Computed values

With rev-vdW-DF2, we obtain for the point defect Al_W in WMoS₄ (No. 187) (+1.6% (0001) epitaxial strain, dopant fraction 1/4) a lattice constant a of 3.219 angstrom, a lattice parameter c of 12.19 angstrom, a mean distance between the dopant and its 6 nearest neighbours of 2.414 angstrom and a ΔV/V (per-atom volumes) of -0.840 %. Calculations on a neutral Y vacancy (next to 3 Mg and 9 Y) in MgY (P-6m2) (24-atom cell, Mg-rich) with r²SCAN yield a formation energy of 0.88 eV. With vdW-DF-cx, we obtain for the (010) surface of PdAuSn8 (C222) (11.5 Å film) a calculated band gap of 0.00 eV. With GGA-PBEsol, we obtain for Ba2SrNb3O9 (P-3m1) a D_calc of 6.498 g cm⁻³, an average nearest-neighbor distance ⟨dNN⟩ of 2.195 angstrom, a lattice constant a of 5.742 angstrom, a lattice parameter c of 7.025 angstrom, a mean bond length at the Sr site for 12-fold coordination of 2.857 angstrom and a mean bond length at the Ba site for 12-fold coordination of 2.877 angstrom. With AM05, we obtain for the neutral point defect Sbᵢ in AlGa₂InSb₄ (No. 160) (32-atom host supercell, chemical potentials taken from the elemental phases) (remark: doubtful: it includes the strain energy of another functional's geometry) a formation energy of 2.39 eV. Calculations on a nanosheet of tungsten disulfide (WS₂) (No. 194) (3-layer-thick film) with PBE+D3(BJ) yield an energy of cleavage of 0.58 J/m². Calculations on the neutral point defect Nᵢ in In₂AlSc₃N₆ (No. 157) (supercell size: 36 atoms) with r²SCAN+D3(BJ) yield a total spin magnetic moment of the cell of 1 Bohr magnetons and a largest single-site spin moment (m_max) of 0.221 Bohr magnetons. Calculations on the point defect Ga_Si (next to 3 Mo, 5 Si, 1 Ta and 1 Ti) in Mo₂TaTiSi₈ (No. 21) (12.5% Ga doping) with optB88-vdW yield a mean density of states in a window of roughly ±0.4 eV centred on EF of 0.372 states/eV per atom. With GGA-PBEsol, we obtain for the 2H-SiGe (10-10) surface (16.9 Å layer with hydrogen surface passivation) an electron affinity χ of 3.72 eV. With MACE-MPA-0 (machine-learned potential), we obtain for CrKRbCsF₆ (No. 216) a G_Hill of 12.11 GPa, an E_VRH of 31.53 GPa, a maximum zone-centre vibrational frequency of the computational cell of 490.0 cm-1, a VRH Poisson's ratio of 0.302, an isotropic aggregate VP of 3.413 km/s and a transverse acoustic velocity vT in polycrystalline form of 1.819 km/s. With LAK, we obtain for the neutral point defect v_Y in AuCu3-type Pt₃Y (supercell size: 32 atoms) a mean density of states in a window of roughly ±0.4 eV centred on EF of 0.685 states/eV per atom. With BLYP, we obtain for the alpha-cristobalite-like carbon dioxide (001) surface (12.7 Å thick layer) (remark: doubtful: it includes the strain energy of another functional's geometry) a surface formation energy of -0.93 J/m². With r²SCAN, we obtain for the neutral point defect v_Hf (site 2 of 2) in Hf₆C₅ (No. 12) (supercell size: 33 atoms) an average outward displacement of the defect's nearest neighbors of 0.123 angstrom and a maximum atomic displacement in the host lattice of 0.142 angstrom. Calculations on Y substituting for La in tetragonal LaC2 (I4/mmm) (1 in 8) with MACE-MPA-0 (machine-learned potential) yield a ΔE_sub of 0.20 eV. Calculations on indium monosulfide (InS) (No. 12) with DFT-LDA yield an electron effective mass of 0.26 m_0. As measured, InS (orthorhombic, Pnnm) has an electron mass of 0.4 m_e. Calculations on TiVCo2Si2 (P21/m) with MACE-MPA-0 (machine-learned potential) yield a G_Hill of 89.29 GPa and an E_VRH of 231.6 GPa. With GGA-PBE, we obtain for the (100) surface of TiSiO4 (Pmn21) (7.0 Å film) an ionization potential (IP) of 5.97 eV. Calculations on the B1 tantalum carbide (110) surface (11.1 Å thick layer) with GGA-PBE yield a mean density of states in a window of roughly ±0.2 eV centred on EF of 0.378 states/eV per atom. Calculations on TaTiO₄ (No. 31) with SevenNet-l3i5 (machine-learned potential) yield an enthalpy of formation of -2.84 eV/atom. Calculations on bcc iron (No. 229) with WC yield a mean density of states in a window of roughly ±0.4 eV centred on EF of 0.916 states/eV per atom, an electron spin polarization in an energy window around EF of 29.98 % and a largest single-site spin moment (m_max) of 2.245 Bohr magnetons. In experiments on it, the ordered moment is 2.18 μB (for Fe, net of 3d and 4s parts, neutron diffraction). Calculations on Mg₃Sb₂P₄ (No. 215) with WC yield a mean density of states in a window of roughly ±0.4 eV centred on EF of 0.246 states/eV per atom. With GGA-PBEsol, we obtain for the (100) surface of SrPbCuO3 (Imm2) (3.5 Å film) a surface formation energy of 0.46 J/m². With GGA-PBE, we obtain for a neutral Ge vacancy (site 2 of 2) in GeSi4 (Cm) (30-atom cell, Ge-rich) (remark: doubtful: it includes the strain energy of another functional's geometry) a formation energy of 2.98 eV. Calculations on Ag substituting for In in In (Im-3m) (1 in 32) with GGA-PBE (remark: doubtful: it includes the strain energy of another functional's geometry) yield a ΔE_sub of 0.06 eV.